First-principles data

Within r2SCAN+rVV10, a full inhibitor layer of butylamine (bound by BuNH2 + OH* → C4H10N* + H2O) on amorphous Al2O3 with 7.2 OH per nm² (1.11 nm² cell, 3.6 molecules per nm²) (remark: one patch of a glass that a learned potential made; some protons have moved; the full layer is unfavourable at 200 °C and 100 Pa; the slab has a lower form) is found to have a mean length of the N-Al bonds to the surface of 2.03 Å, a mean Bader charge of a molecule's largest adsorbed fragment of -0.42 e and a change in the cell's dipole moment from the uninhibited surface (positive if its positive end points outward) of 0.73 e Å.